Calculated properties

## polar orthorhombic ZrO2 (Pca2₁) with N on 3.12% of anion sites, charge-compensated by vacancies on 1.56% of O sites, Zr32O61N2 cell, film with (111) orientation at -2% equibiaxial strain
LDA results
remark: not checked against measurements
mean static permittivity (at fixed strain): 24.6
static permittivity normal to the film (at fixed strain): 25.3
mean optical permittivity: 5.59
static permittivity along the long axis a (at fixed strain): 20.6
static permittivity along b (at fixed strain): 24.9
static permittivity along the polar axis c (at fixed strain): 28.4

## amorphous Al2O3 on ZnO(11-20), Al atom (bonded to 5 O at 1.85 to 1.92 Å; 0.8 Å into the amorphous Al2O3 from the interface) in a stack
HSE06 ΔSCF results
remark: atoms' shifts narrowly missed their lab check; one small model of the interface; the frozen core made Al's shifts 12% off in test molecules
core-level Al 2p binding-energy shift (relative to the mean line inside the amorphous Al2O3): 0.17 eV

## bare Cu(111), tricarbonyl(trimethylenemethane)ruthenium adsorbed on a full inhibitor layer of methanethiol (bound by MeSH → CH3S* + ½ H2; 6.1 per nm²), 1.48 nm² cell
r2SCAN+rVV10 results
remark: not checked against measurements
molecular adsorption energy (negative if bound): -0.50 eV

## amorphous oxide with a metal composition of In:Ga:Zn = 1:1:2, O atom (bonded to 1 Ga and 3 Zn at 1.95 to 2.07 Å), defect-free, melt-quenched sample 2
LAK on r2SCAN geometries results
remark: such values missed their lab check; a learned potential made the glass; the sign means little, as η is near 1
quadrupole coupling C_Q of ¹⁷O: 1.92 MHz

## polar orthorhombic (Pca21) ZrO2 with Mg on 3.12% of the cation sites and compensating vacancies on 1.56% of the O sites, (001) film at +1% biaxial strain, one quasi-random Zr31MgO63 cell, single domain, axis 1 the long one and 3 along the polarization as counted from fluorite
r2SCAN+rVV10 results
remark: not checked against measurements
elastic constant C44: 79 GPa
elastic constant C55: 72 GPa
elastic constant C66: 105 GPa

## surface step MoCl4* + Al* → MoCl3* + AlCl* on the (111) face of molybdenum
r2SCAN+rVV10//rev-vdW-DF2 results
remark: this method puts whole depositions too far uphill
reaction energy (each species adsorbed separately): -1.81 eV

## (2×1)-reconstructed Si(100) surface with each dimer atom capped by one F, O atom (bonded to Mo) of intact adsorbed MoO2Cl2, adsorption density 0.85 nm⁻²
r2SCAN ΔSCF on r2SCAN+rVV10 geometries results
remark: not checked against measurements; a bond of the surface opens; less sure, as electrons probably drifted into a level that the hole pulls down
core-level O 1s binding-energy shift (relative to O bonded to Mo in gaseous MoO2Cl2): -1.28 eV
final-state (screening) part of the O 1s shift (relative to O bonded to Mo in gaseous MoO2Cl2): -2.08 eV

## amorphous oxide with a metal composition of In:Ga:Zn = 10:1:1, O atom (bonded to 3 In and 1 Zn; 3.75 Å from the defect) at interstitial H (charge -1; as a hydroxyl; nearest metals In at 2.6 Å, In at 2.7 Å, In at 2.7 Å, In at 2.8 Å and In at 2.9 Å)
r2SCAN results
remark: not checked against measurements; a learned potential made the glass; it may ionize in a larger cell; metals trap two of the electrons, and in HSE06 such forms are almost never as stable as charge +1; without the cell's charged background, about 0.2 eV higher per unit of positive charge; with the core hole its sign may differ
initial-state O 1s binding-energy shift (relative to its element's mean in the defect-free film): -0.01 eV
initial-state O 1s binding-energy shift (relative to the same atom without the defect): -0.18 eV

## Rh (space group Fm-3m, #225), self-supporting film (orientation (111), thickness 0.44 nm), 2 monolayers
RPBE on rescaled r2SCAN geometries results
remark: the relaxation wasn't fully converged
density of states at the Fermi level: 1.88 states/(eV atom)

## heavily antimony-doped 3C-SiC (F-43m, doping concentration 3.0×10²¹ cm⁻³, 6.25% C-site substitution), periodic charge-neutral doping, pristine r2SCAN lattice constants, SOC not included
LAK on r2SCAN geometries results
remark: not checked against measurements
dopant scattering potential for electrons (rms matrix element times cell volume, between states 1.44 Å⁻¹ apart and 0.00 eV from the band edge): 150 eV Å³

## gas-phase dissociative electron attachment e⁻ + BCl3(NHMe2) → BCl2(NHMe2) + Cl⁻
CCSD(T)//ωB97X-D3(BJ) results
remark: not checked against measurements
thermochemical threshold energy at 0 K: 1.44 eV

## antipolar orthorhombic (Pbca) ZrO2, clamped to the polar phase's (001) plane at +3% biaxial strain, in its own lowest orientation
HSE06 on r2SCAN+rVV10 geometries results
remark: not checked against measurements
computed band gap: 5.25 eV

## interstitial oxygen impurity just beneath the (10-10) face of ruthenium, 1.4 × 10¹⁴ O atoms/cm², most stable position down to a depth of 2.15 Å
r2SCAN+rVV10 on rescaled rev-vdW-DF2 geometries results
remark: the same calculation in rev-vdW-DF2 missed its lab check on pure metals
absorption energy (O taken from gaseous H2O minus H2, negative if exothermic): 3.24 eV
energy relative to O on the surface: 3.71 eV

## isolated system of one neutral magnesium atom and one neutral hafnium atom, lowest of the calculated electronic states
scalar-relativistic r2SCAN results
energy of the next electron configuration found above the lowest (1.3 Å apart): 0.27 eV
energy of the next electron configuration found above the lowest (1.4 Å apart): 0.01 eV
energy of the next electron configuration found above the lowest (1.5 Å apart): 0.05 eV
energy of the next electron configuration found above the lowest (1.6 Å apart): 0.11 eV
energy of the next electron configuration found above the lowest (1.8 Å apart): 0.04 eV
energy of the next electron configuration found above the lowest (2 Å apart): 0.22 eV

## bare Co(0001), C atom (in C4H10Al; bonded to 3 H and C; one of 2 alike) of reacted AlEt3 (split into C4H10Al (on Co) and C2H5 (on Co)), coverage 1.19 per nm²
r2SCAN ΔSCF on r2SCAN+rVV10 geometries results
remark: not checked against measurements; other products may be lower
core-level C 1s binding-energy shift (relative to C bonded to 3 H and C in gaseous AlEt3, after adding the adsorbate-free surface's work function): -1.04 eV
initial-state part of the C 1s shift (relative to C bonded to 3 H and C in gaseous AlEt3, after adding the adsorbate-free surface's work function): 0.92 eV
final-state (screening) part of the C 1s shift (relative to C bonded to 3 H and C in gaseous AlEt3, after adding the adsorbate-free surface's work function): -1.96 eV

## the aqueous conversion of [Sr(OH)(H2O)7]⁺ (distorted square antiprismatic, singlet) to [Sr(OH)(H2O)6]⁺ (pentagonal bipyramidal, singlet), balanced by liquid water
LC-ωPBE-D3(BJ)/SMD//B3LYP-D4 with no outer waters results
remark: not checked against measurements
standard Gibbs energy change at 25 °C: 3.8 kJ/mol